DFT results

Crystal & Space group & Theory & Length of lattice vector a [Å] & Lattice parameter c [Å] & Density ρ [g/cm3] & Average distance from each atom to its closest neighbor [Å] & Shortest Se–neighbor distance in the first coordination shell [Å] & Largest Se–ligand distance in the first coordination shell [Å] \\
\hline
ordered Sn₀.₅Ge₀.₅Se₀.₇₅Te₀.₂₅ & P4/mmm, No. 123 & DFT-r2SCAN & 5.912 & 5.972 & 5.944 & 2.956 & 2.956 & 2.986 \\